Computed values

Task: estimate the r2SCAN+SOC result for WPt2 [Cmcm].
Answer: formation energy from the elements -0.31 eV per atom

Task: estimate the HSE result for Ag2MnGeTe4 [I-42m].
Answer: largest single-site spin moment (m_max) 4.460 Bohr magnetons

Q: What does HISS give for a (001) slab of LaBiO4 (roughly 10 angstroms thick, using the ordered phase's crystallographic axes)?
A: The EA is 4.83 eV.

Task: estimate the r²SCAN result for neutral interstitial Sb in Hf3Ti7Ga3Sb3 [P-62m] (pure-element reservoirs, 32-atom supercell).
Answer: formation energy 0.16 eV

Task: estimate the GGA-PBEsol result for a (100) slab of MgHf2Ni2 (roughly 7 angstroms thick, using the ordered phase's crystallographic axes, outermost hafnium atoms replaced by titanium).
Answer: mean nearest-neighbour distance 2.483 Å, vertical height h between the lowest and highest atoms 5.263 Å and substituent–host NN distance in the slab 2.349 Å

Q: What does HISS give for the (11-20) surface plane of SrCoSeO6 [P312] (thickness t = 7.3 Å) (remark: doubtful: this k-mesh is coarse for a metal)?
A: The valence band maximum below the vacuum level is 8.53 eV.

Task: estimate the WC result for the (10-10) surface of MgZrAl [P-62m] (13.6 Å film).
Answer: vacuum work function 3.43 eV

Q: What does HSE give for a (010) film of PtNi2 (about 11 Å thick, with Fe for the outermost Ni)?
A: The average DOS within approximately ±0.2 eV of the Fermi level is 0.423 states/eV per atom, the spin polarization ratio near the Fermi energy is -41.16 % and the largest single-site spin moment (m_max) is 3.565 Bohr magnetons.

Q: What does GGA-PBEsol give for the (100) surface plane of bismuth manganite [Pnma] (thickness t = 11.2 Å)?
A: The vacuum work function is 4.51 eV.

Task: estimate the GGA-PBEsol result for the (100) surface plane of Ti6MoCu [I4/mmm] (thickness t = 8.6 Å).
Answer: average DOS within approximately ±0.2 eV of the Fermi level 1.066 states/eV per atom

Task: estimate the rVV10 result for a neutral S-on-Te antisite (site 3 of 3) in Ga8Te3SeS4 [P1] (pure-element reservoirs, 32-atom supercell).
Answer: formation energy -0.83 eV

Task: estimate the GGA-PBEsol result for the (001) surface of BaAs3 [P21/c] (8.5 Å film).
Answer: EA 3.31 eV

Task: estimate the r²SCAN result for the (001) surface plane of Ga3P2As [C2/m] (thickness t = 10.0 Å).
Answer: vacuum work function 4.50 eV

Task: estimate the HSE result for S incorporated on the Se sublattice in Zr3Zn4Se [I4/mcm] (1/4 substitution).
Answer: substitution energy E_sub -0.60 eV

Q: What does HISS give for a neutral Hf-on-Ru antisite in HfRu2FeC [P4/mmm] (30 atoms per supercell)?
A: The average DOS within approximately ±0.4 eV of the Fermi level is 0.164 states/eV per atom.

Task: estimate the HLE16 result for As incorporated on the O sublattice (site 7 of 8) in AgNb3O8 [Cm] (1/24 substitution).
Answer: M_tot per cell 0.999 Bohr magnetons and largest single-site spin moment (m_max) 0.291 Bohr magnetons

Q: What does HSE06+BSE give for a freestanding sheet of PtPd2Te3Se3 [R3] (1 monolayer)?
A: The binding energy of the lowest Q = 0 exciton is 0.375 eV.

Q: What does r²SCAN give for Ag incorporated on the In sublattice in Rh7In [Fm-3m] (1/4 substitution)?
A: The lattice parameter a is 7.702 Å, the mean dopant-site bond length (CN = 12) is 2.715 Å and the relative change in mean atomic volume is -0.422 %.

Q: What does r²SCAN give for Mg incorporated on the Ag sublattice in PtPd9Ag2 [P4/mmm] (1/4 substitution)?
A: The average DOS within approximately ±0.4 eV of the Fermi level is 1.205 states/eV per atom.

Task: estimate the r²SCAN result for P substituting for Si (site 2 of 2) in ZrNb2Si2C5 [P3m1] (1 in 8).
Answer: lattice parameter a 3.277 Å, unit-cell edge length c 13.99 Å, mean dopant-site bond length (CN = 4) 1.895 Å and relative change in mean atomic volume -0.356 %

Q: What does PET-OMat-S (machine-learned potential) give for Cd2ZnS2Te [Cm]?
A: The bulk modulus K is 48 GPa.

Task: estimate the r2SCAN+SOC result for Sr2Pd2Au2As2BiSb [Imma] (remark: doubtful: it includes the strain energy of another functional's geometry).
Answer: formation energy from the elements -0.65 eV per atom

Task: estimate the HSEsol result for Co incorporated on the Ni sublattice (site 1 of 3) in Pt5Ni3Si8 [Pm] (1/6 substitution).
Answer: average DOS within approximately ±0.4 eV of the Fermi level 0.194 states/eV per atom

Task: estimate the GGA-PBEsol result for LaAuAl [Imm2].
Answer: average DOS within approximately ±0.2 eV of the Fermi level 0.645 states/eV per atom, Voigt–Reuss–Hill shear modulus 31.64 GPa, polycrystalline Young's modulus (Hill) 83.62 GPa, Poisson's ratio from the Hill-averaged bulk and shear moduli 0.321, longitudinal sound velocity v_l (polycrystalline) 3.687 km/s and speed of sound (shear waves, polycrystal) 1.892 km/s